DFT results

Crystal; Space group; Case; Functional; Remark; Result
Rh deposition on a Rh(111) substrate by thermal ALD with sequential exposures to Rh(C5H5)(1,3-C4H6), CH₃CH₂I and finally H₂; -; doses: 10 Pa for 2 s then 100 Pa for 10 s then 100 Pa for 10 s, with 5 s purges; a mean-field microkinetic model on rev-vdW-DF2 (worse than guessing on published processes); "this model missed its lab check; the precursor already loosens a ligand as it lands; the model has no sink for the precursor's carbon, so any that stays limits growth; self-limited growth, with solid C favoured"; net Rh deposition per ALD cycle at 200 °C 0.20 atoms/nm²
Ge on Ga's site with added H near the interface of amorphous SiO2 on amorphous InGaZnO4; -; 2.5 Å into the amorphous InGaZnO4 from interface 1; r2SCAN; "one site in one model; not checked against measurements"; "binding energy (positive if bound) relative to interstitial H 6.0 Å into the amorphous InGaZnO₄, Fermi level at the VBM of amorphous InGaZnO₄ -0.30 eV; binding energy versus interstitial H 6.0 Å into amorphous InGaZnO₄, positive if bound, EF at the center of the a-InGaZnO₄ band gap -0.30 eV; H binding energy relative to interstitial H 6.0 Å into a-InGaZnO₄, positive if bound, EF at the CBM of a-InGaZnO₄ -0.30 eV"
IrCl* + H* → Ir* + HCl* on the Si-terminated IrSi(011) surface (lattice parameters b < a < c); -; -; optB88-vdW//rev-vdW-DF2; this method puts whole depositions too far uphill; reaction energy relative to isolated adsorbed species, without coadsorbate interactions 1.35 eV
N,N'-dimethylacetamidinate (Me-amd) adlayer on Al/Sc-terminated Al₃Sc(111); -; 2.03 nm² cell, Me-amd: N,N'-dimethylacetamidinate; RPBE//rev-vdW-DF2; not checked against measurements; "adlayer energy of formation normalized per adsorbate, 0.5 adsorbates per nm², reference gases CH₄, NH₃ and H₂ 5.04 eV; adlayer energy of formation normalized per adsorbate, 1.0 adsorbates per nm², reference gases CH₄, NH₃ and H₂ 5.05 eV; adlayer energy of formation normalized per adsorbate, 1.5 adsorbates per nm², reference gases CH₄, NH₃ and H₂ 5.04 eV; adlayer energy of formation normalized per adsorbate, 2.0 adsorbates per nm², reference gases CH₄, NH₃ and H₂ 5.02 eV; adlayer energy of formation normalized per adsorbate, 2.5 adsorbates per nm², reference gases CH₄, NH₃ and H₂ 5.12 eV; adlayer energy of formation normalized per adsorbate, 3.0 adsorbates per nm², reference gases CH₄, NH₃ and H₂ 5.24 eV"
Er-doped monoclinic Hf₀.₅Zr₀.₅O₂ (P21/c) with Er on 6.25% of cation sites and charge-compensating vacancies on 1.56% of O sites; -; cell and ions relaxed to zero stress, single Hf₁₅Zr₁₅Er₂O₆₃ SQS cell; r2SCAN+rVV10; -; "average effective coordination number of Er 6.8; average first-shell bond length of Er 2.259 Å; average effective coordination number of Hf 6.6; average first-shell bond length of Hf 2.123 Å; average effective coordination number of Zr 6.6; average first-shell bond length of Zr 2.137 Å"
gaseous SeEt2; -; name: diethylselenium; ωB97M-V//ωB97X-D3(BJ); "not checked against measurements; the ion is at best metastable"; "adiabatic electron affinity (AEA) with the anion as a loose complex of fragments -0.64 eV; vertical electron detachment energy of the weakly bound anionic fragment complex 1.91 eV"
W₂CoB₂; Immm; -; PBEsol; not checked against measurements; "ballistic-limit conductance per cross-sectional area, current crossing the (001) plane 0.558 ×10¹⁵ S/m²; ballistic-limit conductance per cross-sectional area, current crossing the (100) plane 0.717 ×10¹⁵ S/m²; ballistic-limit conductance per cross-sectional area, current crossing the (010) plane 0.805 ×10¹⁵ S/m²; ballistic-limit conductance per cross-sectional area, current crossing the (110) plane 0.738 ×10¹⁵ S/m²; ballistic-limit conductance per cross-sectional area, current crossing the (101) plane 0.694 ×10¹⁵ S/m²; ballistic-limit conductance per cross-sectional area, current crossing the (011) plane 0.745 ×10¹⁵ S/m²"
F at the Σ19 (116)[1-10] symmetric tilt grain boundary in bcc Mo; -; interstitial, 3.27 solute atoms per nm²; LAK + Landauer transport; "the same calculation in r2SCAN missed its lab check on pure metals' clean boundaries; the solute changed the boundary's structure; may not be converged"; "added area-specific resistance vs. the undoped boundary 0.051 fΩ m²; resistance-area product 0.948 fΩ m²; mean electron reflectance 53.1 %; Landauer–Büttiker conductance per unit area 0.5606 ×10¹⁵ S/m²"
gaseous COBr; -; name: bromooxocarbon; ωB97M-V//ωB97X-D3(BJ); -; "bromine 4p content of the orbital vacated by vertical electron removal 50 %; carbon 2s content of the orbital vacated by vertical electron removal 20 %; carbon 2p content of the orbital vacated by vertical electron removal 15 %; oxygen 2p content of the orbital vacated by vertical electron removal 13 %; √⟨r²⟩ of the orbital emptied upon vertical ionization 1.7 Å"
InGaZnO₄ in a low-density amorphous state at 4.75 g/cm³; -; "O atom (bonded to 1 In, 1 Ga and 1 Zn; 3.86 Å from the defect) at an O vacancy holding one H (charge -1; as H on metal; the missing O was bonded to 2 In, 1 Ga and 1 Zn; nearest metals Ga at 1.7 Å, Zn at 2.6 Å, In at 2.6 Å, In at 3.0 Å and Zn at 3.4 Å)"; HSE06 on r2SCAN geometries; "such values missed their lab check; a learned potential made the glass; it may ionize in a larger cell; metals trap two of the electrons, and in HSE06 such forms are almost never as stable as charge +1; includes a lasting rearrangement of the glass"; ¹⁷O C_Q 5.38 MHz
gas-phase SiCl₃⁺ formation via e⁻ + Co(SiCl₃)(CO)₃ → Co(CO)₃ + SiCl₃⁺ + 2e⁻; -; -; PBE0-D3(BJ)//ωB97X-D3(BJ); "not checked against measurements; the double hybrid and the other functionals disagree"; Eth (thermochemical, 0 K) 10.08 eV
gaseous HfCl3(NMe2); -; name: trichloro(dimethylamido)hafnium; ωB97X-D3(BJ); -; zero-point energy EZP 2.335 eV
isolated system of one neutral palladium atom and one neutral xenon atom; -; lowest-lying state found, measured from the free-atom dissociation limit; scalar-relativistic PBE0; not checked against measurements; "interaction energy ΔE_int at 0.8 Å 692.9 eV; interaction energy ΔE_int at 0.9 Å 442.5 eV; interaction energy ΔE_int at 1 Å 281.0 eV; interaction energy ΔE_int at 1.1 Å 177.9 eV; interaction energy ΔE_int at 1.2 Å 113.1 eV; interaction energy ΔE_int at 1.3 Å 72.34 eV"
a single Mo adatom on Cu(111) with In in a quarter of its top layer; -; -; transition-state theory on RPBE with r2SCAN+rVV10's prefactor; "not checked against measurements; functionals disagree on its spin; the added element's arrangement is assumed"; "jump rate per path along the easiest diffusion direction at 25 °C 130000 s⁻¹; jump rate per path along the easiest diffusion direction at 100 °C 3.6e+06 s⁻¹; jump rate per path along the easiest diffusion direction at 250 °C 1.6e+08 s⁻¹; jump rate per path along the easiest diffusion direction at 400 °C 1.3e+09 s⁻¹"
WO3; P21/c; Ca on W's site; r2SCAN; this charge state isn't settled; "Bader charge of the Ca atom in charge state -2 1.64 e; Bader charge of the Ca atom in charge state -4 1.61 e"
a free-standing (101) film of 8 cation layers cut from polar orthorhombic (Pca21) Hf0.5Zr0.5O2; -; polar axis c, Hf and Zr in alternate planes, with 4 H2O taken up on each face per 37 Å² cell; r2SCAN+rVV10; "not checked against measurements; it may have no barrier to the lower form; only metastable"; "mean Bader charge of H2O bound to no cations (at the polarization's negative face) -0.01 e; average cation–H₂O bond length for 1-fold coordinated H₂O on the negative polar surface 2.26 Å; ⟨q_Bader⟩ for H₂O coordinated by 1 cation on the negative polar face -0.01 e"
isolated neutral Al–Al atom pair; -; lowest-lying state found, measured from the free-atom dissociation limit; scalar-relativistic r2SCAN; not checked against measurements; "interaction energy ΔE_int at 0.8 Å 105.3 eV; interaction energy ΔE_int at 0.9 Å 68.43 eV; interaction energy ΔE_int at 1 Å 46.64 eV; interaction energy ΔE_int at 1.1 Å 33.01 eV; interaction energy ΔE_int at 1.2 Å 23.93 eV; interaction energy ΔE_int at 1.3 Å 17.50 eV"
Al(CH₂CHCH₂)(C₂H₅)₂/NiAl(110) with mixed Al/Ni termination; -; -; optB88-vdW//rev-vdW-DF2; the same calculation in rev-vdW-DF2 missed its lab check on binding energies; "ΔG_ads (harmonic approximation, 200 °C, 10 Pa) -0.07 eV; ΔG_ads (harmonic approximation, 300 °C, 10 Pa) 0.23 eV; ΔG_ads (harmonic approximation, 400 °C, 10 Pa) 0.52 eV"
amorphous Si₂N₂O with 1.7 NH₂/nm², 3.4 OH/nm² and 3.4 NH/nm²; -; "band of the O-H stretch of hydrogen-bonded OH bonded to Si (the higher in wavenumber of 2 such; one mode per cell), slab model with a cell area of 1.2 nm²"; PBEsol; one small patch, and a learned potential made the glass; mean internuclear distance r of the bonds taking part in the stretch 0.986 Å
the reaction Ru(CH3C(CH2)C(CH2)CH2)* → Ru* + CH3C(CH2)C(CH2)CH2* on Al-terminated RuAl(100); -; -; rev-vdW-DF2; "this method missed its lab check; DFT didn't follow the whole path"; barrier height from the adsorbed reactant to the transition state 1.47 eV
cluster of 2 iridium atoms on a silanized, (101)-oriented α-cristobalite SiO₂ substrate with 2.4 trimethylsilyloxy and 2.4 OH groups per square nanometre; -; minimum-energy surface-parallel geometry; r2SCAN+rVV10; "may include a change of the surface itself; an atom lies within the surface"; "shortest Ir-Ir internuclear distance in the cluster 2.23 Å; nearest-neighbour distance to surface H 2.24 Å; net Bader charge of the cluster 0.04 e; Hirshfeld net spin population N↑ − N↓ of the cluster 3.8 Bohr magnetons; cluster adhesion energy referenced to the unrelaxed gas-phase cluster in its supported shape (positive means bound) 1.62 eV"
amorphous Si₃N₄ with surface densities of 4.3 NH₂ and 4.3 NH per nm²; -; "reaction CHO2* + H* → H2 + CO2* at a full inhibitor layer of HCOOH (bound by HCOOH + NH2* → CHO2* + NH3; 4.3 per nm²), 1.16 nm² periodic slab model"; ωB97M-V//r2SCAN+rVV10; "r2SCAN+rVV10 missed its lab check on layers' densities and losses; its edge-sharing tetrahedra may be unusually reactive; one patch of a glass that a learned potential made; the gaseous product is hardly bound there; the slab has a lower form"; ΔE_rxn to the adsorbed products 3.23 eV
wurtzite GaN with 8.33% Sr and 8.33% Ge on the cation sublattice; -; σ = 0, monodomain, single SQS configuration, Ga₄₀Sr₄Ge₄N₄₈; PBEsol; not checked against measurements; "elastic modulus C11 284 GPa; elastic modulus C12 115 GPa; elastic modulus C13 93 GPa; elastic modulus C33 303 GPa; elastic modulus C44 75 GPa"
one Au atom on free-standing pristine monolayer 1H-MoS2, at 6% biaxial tension; -; -; rev-vdW-DF2 on r2SCAN+rVV10 geometries; not checked against measurements; energy barrier for passing through the monolayer from the landing site 1.80 eV
a-In–Ga–Zn–O with cation ratio In:Ga:Zn = 3:1:2; -; In atom (bonded to 5 O at 2.06 to 2.17 Å), sample 6, generated by quenching, no defect introduced; r2SCAN with semicore states; "such values missed their lab check, which had only other elements; a learned potential made the glass"; ¹¹⁵In NMR quadrupolar coupling parameter C_Q 122 MHz
hydroxylated α-Al2O3(0001), with 15.3 bridging OH per nm²; -; reaction OH* + aniline → NHPh* + H2O (surface group's replacement), 1.37 nm² cell; HSE06-D3(BJ)//r2SCAN+rVV10; "not checked against measurements; the product isn't quite the equation's"; "reaction energy after desorption of the gaseous product, relative to the separated reactants 2.58 eV; reaction energy to the adsorbed product state, referenced to the separated reactants, before desorption 1.41 eV; desorption energy of the gas-phase product 1.18 eV"
gaseous RhOF2⁻; -; triplet, anion of: difluorooxorhodium; ωB97X-D3(BJ); -; "Rh–O distance 1.703 Å; minimum center–ligand bond length r(Rh–F) 1.949 Å; longest centre–ligand distance r_max(Rh–F) 1.974 Å; θ(F–Rh–F) 97 °; minimum F-Rh-O angle 109 °; widest angle at rhodium between Rh–F and Rh–O bonds 154 °"
clean (100) surface of TiN; -; "O atom (bonded to H and C; donating an H bond to N) of intact adsorbed acetic acid, coverage 0.86 × 10¹⁴ cm⁻²"; r2SCAN ΔSCF on r2SCAN+rVV10 geometries; "its lab check passed, but had no case like this; the hole is probably overscreened in this small cell"; BE(O 1s) relative to the Fermi edge with single-line experimental calibration 533.77 eV
Co(tmeda)Cl adsorbed on Co/Si-terminated CoSi(100) precovered with 15.4 Si per nm²; -; 1.56 nm² cell, tmeda: tetramethylethylenediamine; r2SCAN+rVV10//rev-vdW-DF2; "the same calculation in rev-vdW-DF2 missed its lab check on clean surfaces; the surface itself rearranges; an adsorbed state may be short-lived; the layer is metastable; the slab's lower magnetic state isn't used; it binds differently on the clean surface"; change in E_ads with respect to the pristine surface (positive = less strongly bound) 0.68 eV
shorted thin-film capacitor of wurtzite-structured Al₀.₆₇Sc₀.₃₃N(0001) with Ti-terminated TiN(111) as top and bottom electrodes; -; 8 cation planes thick, ordered alloy with zigzag chains of the rarer cation, rock-salt TiN strained to fit the film, abrupt single-domain model, with 1/3 N removed for each outermost cation at its top interface, polarized away from the top interface; PBEsol with a finer k-mesh on r2SCAN+rVV10 geometries; "the same calculation in HSE06 missed its lab check; the electrode is strained by up to 5.6%; a band edge may be pinned at the Fermi level"; "electron barrier Φe at the interface with negative bound polarization charge 0.26 eV; electron SBH at the interface on the head side of the polarization vector 1.54 eV; hole SBH at the interface on the tail side of the polarization vector 2.64 eV; hole SBH at the interface on the head side of the polarization vector 1.36 eV"
gas-phase ion-pair formation e⁻ + Te(SiMe3) → Te⁻ + SiMe3⁺ + e⁻; -; -; r2SCAN-D4//ωB97X-D3(BJ); not checked against measurements; Eth (thermochemical, 0 K) 7.20 eV
a-In–Ga–Zn–O with cation ratio In:Ga:Zn = 2:1:1; -; O atom (bonded to 3 In and 1 Ga at 1.88 to 2.39 Å), sample 5, generated by quenching, no defect introduced; r2SCAN; "such values missed their lab check; a learned potential made the glass; the sign means little, as η is near 1"; "¹⁷O C_Q -1.39 MHz; ηQ 0.96"